According to ωB97X-D3(BJ), the reactant complex of the gas-phase reaction Mo(MeCp)(CO)2(NO) + Si(OH)4 → Mo(OSi(OH)3)(CO)2(NO) + MeCpH (singlet; second reactant: a molecular model of a silanol, in a model with no Si-H; surface modeled: silica; MeCpH: 1-methylcyclopentadiene) has a Mo-C distance (bond that the reaction breaks) of 2.32 Å, a Mo-C Mayer bond order (bond that the reaction breaks) of 1.81, a H-O distance (bond that the reaction breaks) of 0.96 Å, a H-O Mayer bond order (bond that the reaction breaks) of 0.93, a Mo-O distance (bond that the reaction forms) of 4.30 Å and a Mo-O Mayer bond order (bond that the reaction forms) of 0.00.